First-principles data

trigonal Ga3Al3P5Sb [P3m1], point defect Zn_Al (site 1 of 3), substitution level 1/9; PBEsol; DOS within ~0.4 eV of EF: 0.052 states/eV per atom
tetragonal PdCuIn4 [I422]; HSE06; DOS within ~0.4 eV of EF: 0.342 states/eV per atom
tetragonal YNb2Ru3 [P4/mmm], neutral point defect Ru_Nb, 24-atom host supercell; PBEsol; DOS within ~0.4 eV of EF: 0.858 states/eV per atom
Ca2V3O8 [C2/m]; PBEsol; DOS within ~0.4 eV of EF: 0.395 states/eV per atom; DOS spin polarization near EF: 48.02 %; largest atomic spin magnetic moment: 0.674 μ_B
tetragonal Au8Cu [I4/mmm]; r2SCAN; DOS within ~0.4 eV of EF: 0.268 states/eV per atom
cubic HfMn4In [F-43m], point defect Zr_Hf, substitution level 1/4; PBEsol; DOS within ~0.4 eV of EF: 1.278 states/eV per atom; DOS spin polarization near EF: 21.44 %; total magnetic moment per cell: 6.808 μ_B; largest atomic spin magnetic moment: 0.704 μ_B
tetragonal Y2FeAl4Ge2 [I4/mmm], neutral point defect Ge_Al, 36-atom host supercell; HISS; DOS within ~0.4 eV of EF: 0.240 states/eV per atom
L21 Co2FeSi, point defect Cr_Fe, substitution level 1/8; vdW-DF2; DOS within ~0.4 eV of EF: 1.105 states/eV per atom; DOS spin polarization near EF: -60.64 %; total magnetic moment per cell: 42.72 μ_B; largest atomic spin magnetic moment: 2.773 μ_B
monoclinic Au3Ag2In3 [C2/m]; r2SCAN; DOS within ~0.4 eV of EF: 0.294 states/eV per atom
monoclinic SnWMoSe5S [Cm]; rev-vdW-DF2; DOS within ~0.4 eV of EF: 0.334 states/eV per atom; E_mix (ref. SnWMoS6 and SnWMoSe6, both Cm): -10.04 meV atom⁻¹
monoclinic Ca2BN [C2/m], neutral point defect V_Ca (3-fold site), 24-atom host supercell; r2SCAN+D4; DOS within ~0.4 eV of EF: 0.310 states/eV per atom
orthorhombic LaPd3Ge [Imma]; HSE06; DOS within ~0.4 eV of EF: 0.387 states/eV per atom
Hf3GaN2 [P63/mmc], S substituting for N, 1 in 16; PBEsol; DOS within ~0.4 eV of EF: 0.346 states/eV per atom
cubic Pt7Cu [Fm-3m], point defect Na_Cu, substitution level 1/4; HSE06; DOS within ~0.4 eV of EF: 0.849 states/eV per atom
monoclinic TiBi4 [C2/c]; HSE12s; DOS within ~0.4 eV of EF: 0.528 states/eV per atom
NbRhCo2 [P4/mmm], neutral Nb-on-Rh antisite, 32-atom cell; SOGGA; DOS within ~0.4 eV of EF: 0.978 states/eV per atom
rhombohedral Nb4MoS10 [R3m], neutral point defect V_S (site 5 of 10), 45-atom host supercell; rVV10; DOS within ~0.4 eV of EF: 0.570 states/eV per atom
rhombohedral Hf2CS [R3m], point defect N_S, doped with 25% nitrogen; OFR2; DOS within ~0.4 eV of EF: 0.216 states/eV per atom
triclinic Ca3Au8Si3 [P-1], neutral point defect V_Au (site 2 of 4), 28-atom host supercell; r2SCAN; DOS within ~0.4 eV of EF: 0.366 states/eV per atom
cubic LaTa4O12 [Im-3m]; HSE06; DOS within ~0.4 eV of EF: 0.262 states/eV per atom
L12 NbRu3 [Pm-3m], point defect Hf_Ru, substitution level 1/24; HSE06; DOS within ~0.4 eV of EF: 0.817 states/eV per atom
Ta4MoS3Se7 [R3m], neutral Se vacancy (site 6 of 7), 45-atom cell; r2SCAN+D3(BJ); DOS within ~0.4 eV of EF: 0.489 states/eV per atom
orthorhombic CaAuZnGa2 [Imm2], neutral point defect V_Ga (5-fold site), 25-atom host supercell; r2SCAN+SOC; DOS within ~0.4 eV of EF: 0.384 states/eV per atom
rhombohedral La2Ru3Fe [R-3m], neutral point defect La_Fe, 24-atom host supercell; PBEsol; DOS within ~0.4 eV of EF: 1.160 states/eV per atom; DOS spin polarization near EF: -13.76 %; total magnetic moment per cell: 6.811 μ_B; largest atomic spin magnetic moment: 2.206 μ_B